Computed values

When La₂Ni₄Zn₃Ge₃ (lanthanum nickel zinc germanide) in P6/mmm (under biaxial strain of +2.4% in the (0001) plane, other dimensions fixed) is calculated with GGA-PBEsol, the mean distance to the closest neighbouring atom is 2.623 Å, the shortest bond length from Zn to its first coordination sphere is 2.545 Å and the maximum distance from Zn to its first-shell neighbors is 2.704 Å. We ran r2SCAN meta-GGA on CaZn2 in P6/mmm (+2% biaxial strain in the (0001) plane, other dimensions held) and found that its mean distance to the closest neighbouring atom is 2.819 Å, its shortest bond length from Zn to its first coordination sphere is 2.613 Å and its maximum distance from Zn to its first-shell neighbors is 2.613 Å. We ran GGA-PBE on Hf2Ti2CN3 in Pmm2 (+3% biaxial strain in the (010) plane, other dimensions held) and found that its mean distance to the closest neighbouring atom is 2.218 Å, its shortest bond length from C to its first coordination sphere is 2.228 Å and its maximum distance from C to its first-shell neighbors is 2.308 Å. When ordered AlAs₀.₂₅Sb₀.₇₅ in I4̄2m (under biaxial strain of +2.4% in the (001) plane, other dimensions fixed) is calculated with GGA-PBEsol, the mean distance to the closest neighbouring atom is 2.596 Å, the shortest bond length from Al to its first coordination sphere is 2.531 Å and the maximum distance from Al to its first-shell neighbors is 2.724 Å. When ordered GaP₀.₅As₀.₅ in P4̄m2 (+1.5% [110]/[001] shear strain) is calculated with GGA-PBE, the mean distance to the closest neighbouring atom is 2.422 Å, the shortest bond length from As to its first coordination sphere is 2.460 Å and the maximum distance from As to its first-shell neighbors is 2.474 Å. We ran GGA-PBE on intermetallic Pd₃Cu₃Sn₂ in R3̄m (in the Co₃Cu₃Sn₂ lattice) and found that its mean distance to the closest neighbouring atom is 2.549 Å and its avg. 1NN shell distance (Pd site) is 2.759 Å. We ran GGA-PBEsol on BeLa₃PS₄ in P4̄3m (under biaxial strain of +2% in the (001) plane, other dimensions fixed) and found that its mean distance to the closest neighbouring atom is 2.477 Å, its shortest bond length from S to its first coordination sphere is 2.113 Å and its maximum distance from S to its first-shell neighbors is 2.113 Å. When Mg2TlGaI8 in Cmmm (on the lattice of Mg2TlInI8) is calculated with GGA-PBEsol, the mean distance to the closest neighbouring atom is 2.898 Å and the average Ga-site bond length (6 nearest neighbors) is 2.870 Å. We ran GGA-PBE on an atomically thin sheet of ordered GaTe₀.₅Se₀.₂₅S₀.₂₅ and found that its mean distance to the closest neighbouring atom is 2.510 Å, its thickness between the outermost atoms is 4.945 Å, its cell parameter a is 3.943 Å, its unit cell dimension b is 6.822 Å and its average Ga-site bond length (4 nearest neighbors) is 2.547 Å. When Cd5SnS2Se4 in P3m1 (on the lattice of Cd5ZnS2Se4) is calculated with GGA-PBEsol, the mean distance to the closest neighbouring atom is 2.547 Å and the average Sn-site bond length (4 nearest neighbors) is 2.803 Å. We ran r2SCAN meta-GGA on WN (tungsten nitride) in P6₃mc (in the NbN lattice) and found that its mean distance to the closest neighbouring atom is 1.980 Å and its average W-site bond length (4 nearest neighbors) is 2.070 Å. We ran r2SCAN meta-GGA on TaPt₂Si₃ (tantalum platinum silicide) in Pmc2₁ (in the VPt₂Si₃ lattice) and found that its mean distance to the closest neighbouring atom is 2.422 Å and its average Ta-site bond length (10 nearest neighbors) is 2.658 Å. When Pb₃ZnO₄ (lead zinc oxide) in Cm (in the Sn₃ZnO₄ lattice) is calculated with rev-vdW-DF2, the mean distance to the closest neighbouring atom is 2.207 Å and the average Pb-site bond length (4 nearest neighbors) is 2.305 Å. We ran GGA-PBEsol on In₅AlP₄As₂ in Cm (under biaxial strain of +3% in the (001) plane, other dimensions fixed) and found that its mean distance to the closest neighbouring atom is 2.545 Å, its shortest bond length from As to its first coordination sphere is 2.527 Å and its maximum distance from As to its first-shell neighbors is 2.665 Å. When CdNiSe₂ (cadmium nickel selenide) in R3m (under biaxial strain of +1.6% in the (0001) plane, other dimensions fixed) is calculated with GGA-PBE, the mean distance to the closest neighbouring atom is 2.458 Å, the shortest bond length from Ni to its first coordination sphere is 2.370 Å and the maximum distance from Ni to its first-shell neighbors is 2.441 Å. We ran GGA-PBE on an atomically thin sheet of BiSbSTe₂ (under an in-plane biaxial strain of +0.5%) and found that its mean distance to the closest neighbouring atom is 2.978 Å, its thickness between the outermost atoms is 6.990 Å, its shortest bond length from Bi to its first coordination sphere is 2.987 Å and its maximum distance from Bi to its first-shell neighbors is 3.073 Å. When TlBiCr2O6 in Pmm2 (on the lattice of TlBiMo2O6) is calculated with r2SCAN meta-GGA, the mean distance to the closest neighbouring atom is 2.048 Å and the average Cr-site bond length (6 nearest neighbors) is 2.031 Å. We ran GGA-PBE on intermetallic Fe₄PtNi₃ in C2/m (under biaxial strain of +1.5% in the (001) plane, other dimensions fixed) and found that its mean distance to the closest neighbouring atom is 2.519 Å, its shortest bond length from Fe to its first coordination sphere is 2.492 Å and its maximum distance from Fe to its first-shell neighbors is 2.676 Å. When Na₂AgI₃ (sodium silver iodide) in P3̄m1 (under biaxial strain of +1.6% in the (0001) plane, other dimensions fixed) is calculated with GGA-PBEsol, the mean distance to the closest neighbouring atom is 3.130 Å, the shortest bond length from I to its first coordination sphere is 3.049 Å and the maximum distance from I to its first-shell neighbors is 3.232 Å. When ZnPtF6 in R-3 (on the lattice of NiPtF6) is calculated with GGA-PBE, the mean distance to the closest neighbouring atom is 1.973 Å and the average Zn-site bond length (6 nearest neighbors) is 2.044 Å. When SnPbSi in Cm (on the lattice of SnGeSi) is calculated with GGA-PBE, the mean distance to the closest neighbouring atom is 2.419 Å and the average Pb-site bond length (4 nearest neighbors) is 2.664 Å. When an atomically thin sheet of InSbSTe₂ is calculated with DFT-LDA, the mean distance to the closest neighbouring atom is 2.802 Å, the thickness between the outermost atoms is 6.693 Å, the cell parameter a is 4.094 Å and the average In-site bond length (6 nearest neighbors) is 2.933 Å. We ran GGA-PBE on Rb₂CdHfS₄ (rubidium cadmium hafnium sulfide) in P6̄m2 (in the Rb₂CdHfSe₄ lattice) and found that its mean distance to the closest neighbouring atom is 2.705 Å and its avg. 1NN shell distance (S site) is 2.645 Å. We ran GGA-PBE on pseudobrookite MgTi₂O₅ (under biaxial strain of +3% in the (001) plane, other dimensions fixed) and found that its mean distance to the closest neighbouring atom is 1.937 Å, its shortest bond length from Ti to its first coordination sphere is 1.841 Å and its maximum distance from Ti to its first-shell neighbors is 2.249 Å. When intermetallic CoAl₅ in R3̄c (in the MoAl₅ lattice) is calculated with GGA-PBEsol, the mean distance to the closest neighbouring atom is 2.714 Å and the average Co-site bond length (12 nearest neighbors) is 2.769 Å. When ordered In₀.₇₅Ga₀.₂₅P in Pmm2 (in the In₃GaAs₄ lattice) is calculated with GGA-PBEsol, the mean distance to the closest neighbouring atom is 2.544 Å and the average P-site bond length (4 nearest neighbors) is 2.593 Å. We ran GGA-PBE on an atomically thin sheet of WS₂ (tungsten sulfide) (uniaxially strained by +3% along a shortest lattice vector) and found that its mean distance to the closest neighbouring atom is 2.411 Å, its thickness between the outermost atoms is 3.117 Å, its shortest bond length from S to its first coordination sphere is 2.411 Å, its maximum distance from S to its first-shell neighbors is 2.436 Å and its in-plane lateral strain is -0.677 %. We ran r2SCAN meta-GGA on YLaAl₂O₆ (yttrium lanthanum aluminum oxide) in P2₁/c (in the YLuAl₂O₆ lattice) and found that its mean distance to the closest neighbouring atom is 1.823 Å and its average La-site bond length (4 nearest neighbors) is 2.298 Å. When coloradoite (HgTe) (in the CdTe lattice) is calculated with GGA-PBE, the mean distance to the closest neighbouring atom is 2.867 Å and the average Hg-site bond length (4 nearest neighbors) is 2.867 Å. When intermetallic W₂IrPt in Pmm2 (uniaxially strained by +3% along [010], zero transverse strain) is calculated with r2SCAN meta-GGA, the mean distance to the closest neighbouring atom is 2.759 Å, the shortest bond length from Ir to its first coordination sphere is 2.759 Å and the maximum distance from Ir to its first-shell neighbors is 2.845 Å. We ran GGA-PBEsol on ordered Ga₀.₈₇₅Al₀.₁₂₅P in P4̄m2 (under biaxial strain of +2.4% in the (001) plane, other dimensions fixed) and found that its mean distance to the closest neighbouring atom is 2.394 Å, its shortest bond length from Ga to its first coordination sphere is 2.394 Å and its maximum distance from Ga to its first-shell neighbors is 2.397 Å. When CdSnSSe in Pmm2 (in the PbSnSSe lattice) is calculated with GGA-PBE, the mean distance to the closest neighbouring atom is 2.743 Å and the average Cd-site bond length (6 nearest neighbors) is 3.077 Å.